DFT results

- Si3Ge (P-4m2) at a substitutional Te doping level of 1.5×10²¹/cm³ (12.5% of Ge positions), periodically doped ordered alloy, neutral impurities, r2SCAN cell parameters from before doping, excluding SOC: LAK on r²SCAN geometries (remark: the same calculation in HSE06 missed its lab check) rigid-band electron optical effective mass of the undoped host at equal carrier density 0.470 m_e, unscreened plasma energy of the undoped host in the rigid-band approximation at the same electron concentration 2.97 eV